| formula | case | method | remark | substrate work function before coating [eV] |
|---|---|---|---|---|
| Rh(111) (clean surface) | ordered monolayer of the alcohol C8H18O (R-OH → RO* + ½ H2, R = octyl), 4.02 molecules/nm², 1 per cell | optB88-vdW on rev-vdW-DF2 geometries | not checked against measurements; noisy by about 0.05 eV | 5.45 |